We ran DFT-PBEsol on Au_Rh (next to 9 Rh and 3 Ru) in hexagonal Ru7Rh5 in No. 187 (doped with 6.67% gold) and found that its DOS within ~0.4 eV of EF is 1.058 states/eV per atom.

We ran r2SCAN+rVV10 on Te_As in trigonal In5GaAsSb5 in No. 156 (substituted fraction x = 1/4) (remark: doubtful) and found that its ΔE_sub is 0.14 eV.

We ran evGW0@r2SCAN on monoclinic MgAl2Se3S in No. 8 and found that its computed bandgap energy is 3.95 eV.

We ran HSE06+D3 on a sheet of ZrSe2 in R-3m (3 layers) and found that its cleaving energy is 0.24 J m⁻².